amorphous InGaZnO₄ with a low mass density of 4.75 g cm⁻³, O atom (neighbours Ga at 1.91 Å (which has 4 O), In at 2.05 Å (5 O), In at 2.25 Å (5 O), In at 2.65 Å (6 O)), pristine, quenched model 2; DFT (r2SCAN) (remark: not checked against measurements; a learned potential made the glass); initial-state O 1s core-level shift (CLS) from the mean O binding energy in the defect-free film: 0.13 eV